| formula | system | theory | remark | result |
|---|---|---|---|---|
| Zn2SiO4 in the amorphous state | reaction Zn-O + H2O → Zn-OH + H-O of one molecule with one Zn-O bond, at one 1.88 Å bond picked for a low transition state, with the attacked Zn bonded to 5 O, and the leaving O to 1 Si and 1 Zn at an angle of 145° to the bond, before the molecule comes | r2SCAN+rVV10 | a learned potential made the glass | Bader charge on the attacked Zn atom 1.37 e; net Bader charge on the departing O -1.51 e |
| InGaZnO4 in the amorphous state | reaction Zn-O + H2O → Zn-OH + H-O of one molecule with one Zn-O bond, at one 1.97 Å bond picked for a low transition state, with the attacked Zn bonded to 4 O, and the leaving O to 2 Zn and 2 In at angles of 84°, 113° and 166° to the bond, in the product | r2SCAN+rVV10 | a learned potential made the glass; other bonds change too; the attacked bond doesn't fully break | Bader charge on the attacked Zn atom 1.32 e; net Bader charge on the departing O -1.32 e; QTAIM charge of the molecule's O atom -1.29 e; net atomic charge of the transferred H from Bader analysis 0.63 e |